First-principles data

| Compound | Symmetry | Case | Functional | Remark | Result |
|---|---|---|---|---|---|
| ScTiIr | P-62m | (10-10) face, film thickness 3.8 Å | GGA-PBEsol | - | calculated band gap 0.00 eV |
| Zr₂PtSi₂ | P4/mbm | Ir(Pt), 1 out of 6 | r2SCAN meta-GGA | - | ΔE_sub -0.13 eV |
| InGa₆P₂As₅ | Cm | neutral As(Ga) (site 1 of 6), 28-atom simulation cell | HSE06 hybrid DFT | doubtful | calculated maximum gap around the Fermi energy 0.497 eV |
| ordered HfPt₂Se₄Te₁.₅S₀.₅ | P1 | - | rev-vdW-DF2 | - | mass per unit volume 8.480 g/cm^3; average nearest-neighbor distance 2.552 Å; a 7.085 Å; unit-cell parameter b 7.087 Å; cell length c 9.637 Å; mean Te–neighbor distance (3 nearest neighbors) 2.788 Å |
| Pt₄AgTe₈ | I-4m2 | Cl(Te) (4-fold site), 1 out of 16 | HSE06 hybrid DFT | doubtful: it includes the strain energy of another functional's geometry | ΔE_sub 0.14 eV |
| Th₂NSbO | I-4m2 | - | sX-LDA | - | calculated minimum direct band gap 0.718 eV |
| NaScIn2Cl6 | R3 | Te substituting for Cl (next to 1 Na and 1 Sc), 1 in 18 | HSE06 hybrid DFT | doubtful: it includes the strain energy of another functional's geometry | ΔE_sub 2.62 eV |
| Sc₆Sb₃AsSe₂ | C2/m | neutral V(Sc) (site 2 of 2), 36-site supercell, all Δμ = 0 relative to the elemental phases | r2SCAN meta-GGA | - | energy of formation 2.28 eV |
| MnPt₅ | Cmmm | (010) face, film thickness 11.7 Å | r2SCAN meta-GGA | - | workfunction 5.48 eV |
| Fr₂Na₃I₅ | C2/m | (010) face, film thickness 4.9 Å | GGA-PBEsol | - | electron affinity (EA) 1.72 eV |
| Ba₄SO₃ | P-43m | - | r2SCAN meta-GGA | - | transverse elastic wave velocity in the polycrystal 0.975 km s⁻¹; Θ_D (elastic) 107.2 K |
| Y₈CoIn₃ | P6₃mc | neutral Co(In), 24-atom simulation cell | BEEF-vdW | - | calculated electronic gap between occupied and empty levels 0.000 eV |
| K₂Pt | Fm-3m | (110) face, film thickness 10.6 Å | GGA-PBEsol | - | calculated minimum direct band gap 1.305 eV |
| HfMnIr2 | Fm-3m | (110) surface, 4.4 Å film | HSE06 hybrid DFT | - | workfunction 4.34 eV |
| MgCu₅ | R32 | neutral V(Cu) (next to 10 Cu and 2 Mg), 24-atom simulation cell | r2SCAN meta-GGA | - | D(E) averaged from about 0.4 eV below to about 0.4 eV above E_F 0.318 states/eV per atom |
| Ag₇Cu₂ | R-3 | (10-11) face, film thickness 8.3 Å | r2SCAN+rVV10 | - | E_surf 1.42 J m-2 |